DFT results

## MgNi₄O₈ in R3̄m, Se_O (3-fold site), substituted fraction x = 1/16
r2SCAN results
remark: not the ground state
substitution energy: 1.49 eV

## Zr5Ga3O in P63/mcm, Hf substituting for Zr (17-fold site), 1 in 20
PET-OMAD-S (machine-learned potential) results
substitution energy: 0.22 eV

## ZrSnS₃Se in Imm2, Ga_Sn, substituted fraction x = 1/4
r2SCAN results
substitution energy: 0.26 eV

## Y₂Rh₃Cu in R3̄m, Ag_Cu, substituted fraction x = 1/4
optB88-vdW results
remark: doubtful: it includes the strain energy of another functional's geometry
substitution energy: 0.55 eV

## beta-indium sulfide, Pb_In (site 2 of 3), substituted fraction x = 1/16
PBEsol results
substitution energy: 1.25 eV

## cadmium diarsenide in I4₁22, Ni_Cd, substituted fraction x = 1/8
HSE06 results
substitution energy: 1.27 eV

## Hf₂TiGa₂ in P4/mbm, Si_Ga, substituted fraction x = 1/12
PBEsol results
substitution energy: -1.03 eV

## calcium iridate in Cmcm, Sb_Ir, substituted fraction x = 1/6
optB88-vdW results
remark: doubtful: it includes the strain energy of another functional's geometry
substitution energy: -0.51 eV

## Zr₄NiCu in I422, Hf_Zr, substituted fraction x = 1/16
r²SCAN+SOC results
remark: doubtful: it includes the strain energy of another functional's geometry
substitution energy: 0.01 eV

## PtCu₃Al₃ in R3m, Zn_Al (next to 9 Al and 3 Pt), substituted fraction x = 1/12
r2SCAN results
substitution energy: 0.38 eV

## CsPbCl₂Br in Cmmm, Tl_Pb, substituted fraction x = 1/6
LDA results
substitution energy: 1.15 eV

## 1T-titanium diselenide in P3̄m1, As_Ti, substituted fraction x = 1/9
r2SCAN results
remark: doubtful: it includes the strain energy of another functional's geometry
substitution energy: 4.07 eV

## lanthanum copper oxytelluride in P4/nmm, Cl_Te, substituted fraction x = 1/8
PBEsol results
substitution energy: -0.23 eV

## titanium disulfide in I4₁/amd, Pd_Ti, substituted fraction x = 1/8
WC results
remark: doubtful: it includes the strain energy of another functional's geometry
substitution energy: 3.92 eV

## L12 ScIr3 in Pm-3m, Nb substituting for Sc, 1 in 8
r2SCAN results
substitution energy: -0.19 eV

## BaCuBiSe₃ in P1̄, Co_Cu, substituted fraction x = 1/6
HSE06 results
remark: doubtful: it includes the strain energy of another functional's geometry
substitution energy: -0.02 eV

## Pb₄SeTe₃ in Pm, Sb_Pb (site 3 of 4), substituted fraction x = 1/16
MS0 results
remark: doubtful: it includes the strain energy of another functional's geometry
substitution energy: 1.31 eV

## SnGe9 in I-4m2, Al substituting for Sn, 1 in 5
PBEsol results
substitution energy: -0.01 eV

## Ga₇N₃P₄ in Cm, Pb_Ga (site 4 of 7), substituted fraction x = 1/21
SOGGA results
substitution energy: 2.94 eV

## ε-nickel nitride, Mg_Ni, substituted fraction x = 1/18
HSE06 results
remark: doubtful: it includes the strain energy of another functional's geometry
substitution energy: -0.94 eV

## BaSi2 in P4332, Mg substituting for Si, 1 in 16
optB88-vdW results
remark: doubtful: it includes the strain energy of another functional's geometry
substitution energy: 0.31 eV

## Na3TeH in P63/mmc, P substituting for Te, 1 in 6
PBEsol+D3(BJ) results
remark: doubtful: it includes the strain energy of another functional's geometry
substitution energy: 2.99 eV

## FePt₃ in P4/mmm, Hf_Fe, substituted fraction x = 1/8
r²SCAN+rVV10 results
substitution energy: -3.35 eV

## Cd₂GeAs₄ in Pnma, Pb_Cd, substituted fraction x = 1/8
PET-OMat-S (machine-learned potential) results
substitution energy: 0.61 eV

## ScAgGa in P6₃/mmc, Ta_Sc, substituted fraction x = 1/12
SevenNet-l3i5 (machine-learned potential) results
substitution energy: 1.68 eV

## β1-trinickel silicide, Ti_Si, substituted fraction x = 1/8
PBEsol results
substitution energy: 0.27 eV

## YCuS₂ in P2₁2₁2₁, Sb_S (site 1 of 2), substituted fraction x = 1/16
HSE06 results
remark: doubtful: it includes the strain energy of another functional's geometry
substitution energy: 3.64 eV

## Sr₂Bi₂O₅ in Pnma, Cd_Bi (site 2 of 2), substituted fraction x = 1/8
SevenNet-l3i5 (machine-learned potential) results
substitution energy: 2.09 eV

## SnTiO₃ in P1̄, Ga_Sn, substituted fraction x = 1/6
HSE06 results
substitution energy: 0.53 eV

## O1-NiO2 in P-3m1, Pd substituting for Ni, 1 in 18
rVV10 results
substitution energy: 1.40 eV

## Zr₂NbSe₆, As_Se (next to 1 Nb and 2 Zr) in a sheet, substituted fraction x = 1/18
rev-vdW-DF2 results
remark: doubtful: it includes the strain energy of another functional's geometry
substitution energy: 1.32 eV

## LaRuFeSi2 in I-4m2, Y substituting for La, 1 in 5
SevenNet-0 (machine-learned potential) results
substitution energy: -0.14 eV